DFT results

## CuAgNi₂Al₂ (Amm2)
v2-sregTM results
theoretical energy band gap: 0.00 eV

## BiSe2 (P-1), at 1 GPa
rVV10 results
remark: doubtful: the gap is so narrow that the bands may be inverted
hole effective mass mh* harmonically averaged over directions: 0.253 m₀

## Mg2ZrNi4Ge (P4/mmm), on the lattice of Mg2ZrRh4Ge
r²SCAN results
average distance from each atom to its closest neighbor: 2.655 angstrom
average distance from the Ni site to its 14 nearest neighbors: 2.870 angstrom

## BaYLiSSe₂ (Cmcm)
r²SCAN results
formation enthalpy: -2.20 eV atom⁻¹

## CuAgAs₂O₄ (P1)
r²SCAN results
V/N: 16.0 Å³ per atom

## Cu₂MnGeSe₄ (I4̄2m)
r²SCAN results
V/N: 22.3 Å³ per atom

## C₂₆H₂₆Br₂N₂Te₃ (P1̄)
MS0 results
remark: doubtful
hole effective mass mh* harmonically averaged over directions: 2.686 m₀

## Co₂NiPd (P2₁/m)
PET-OMat-S (machine-learned potential) results
V/N: 12.1 Å³ per atom

## Cd3Zn2Se2Te3 (Imm2)
r2SCANh results
theoretical energy band gap: 1.58 eV

## Ti₃Mo₄ (I4/mmm), biaxial ε∥ = -1.6%, (001) plane
HSE06 results
V/N: 15.6 Å³ per atom

## NaOsBr₆ (R3̄m), under 1 GPa pressure
GAM results
maximum site-projected spin moment: 1.922 Bohr magnetons

## Ti₂NbMoS₈ (Pmm2), +1% [100] uniaxial strain
rev-vdW-DF2 results
DOS within ~0.4 eV of EF: 0.506 states/eV per atom
strain energy Es: 0.742 meV per atom
uniaxial stress (+ tensile, − compressive): 1.491 GPa

## MnN₂Se₂ (P3̄m1), +3% biaxial (0001) strain at constant perpendicular cell length
GGA-PBEsol results
magnetic moment per atom: 0.60 Bohr magnetons per atom

## Sr₂CoZnO₂S₂ (P3m1)
PBEsol+SOC results
magnetic moment per atom: 0.37 Bohr magnetons per atom

## Hg₃SeTe₂ (I4̄m2), under +1.2% shear between [100] and [001]
MS2 results
strain energy Es: 0.282 meV per atom
shear stress: 0.237 GPa

## PbCd₃S₃Se (R3m), under 6 GPa pressure
HSE06 results
theoretical Eg (direct): 2.039 eV

## MoReS₄ (Pmmn)
r2SCAN+D3(BJ) results
DOS within ~0.4 eV of EF: 0.412 states/eV per atom
VRH shear modulus G: 35.57 GPa
Young's modulus (Voigt–Reuss–Hill average): 86.63 GPa
Hill-averaged Poisson ratio: 0.218

## Cl (Pbca), under 8 GPa pressure
HSE06+D3 results
lattice constant a: 6.456 angstrom
lattice constant b: 6.301 angstrom
unit-cell parameter c: 8.042 angstrom
crystallographic density Dx: 2.879 g/cm3
average distance from each atom to its closest neighbor: 1.960 angstrom
minimum distance from Cl to its nearest neighbors: 1.960 angstrom
measured: Cl2 (solid, Cmce) at ambient pressure: density 2.038 g/cm³ (172.17 K, solid at melting point)

## Li2AgF3 (P-3m1)
r²SCAN results
theoretical Eg (direct): 2.868 eV

## Ba2In2O5 (Ima2)
r2SCANh results
threshold energy for strong absorption (10 per micrometer): 3.937 eV
R at 589 nm: 11.77 %
589 nm refractive index: 2.045
optical extinction coefficient at a wavelength of 589 nm: 0.000
193 nm refractive index: 2.140
optical extinction coefficient at a wavelength of 193 nm: 0.448

## C₄H₃F₂N (Pbca), under 1 GPa pressure
rVV10 results
hole effective mass mh* harmonically averaged over directions: 2.387 m₀

## Cu5AgP (P4/mmm)
r²SCAN results
lattice constant a: 3.860 angstrom
unit-cell parameter c: 6.211 angstrom
crystallographic density Dx: 8.191 g/cm3
average distance from each atom to its closest neighbor: 2.416 angstrom
minimum distance from Cu to its nearest neighbors: 2.324 angstrom
maximum first-shell bond length around copper: 3.105 angstrom

## SnPtO₄ (Cmmm), biaxial ε∥ = -0.75%, (100) plane
HSE06 results
theoretical energy band gap: 1.52 eV

## HfTi₃O₈ (Immm)
mBEEF results
remark: doubtful: it includes the strain energy of another functional's geometry
formation enthalpy: -3.43 eV atom⁻¹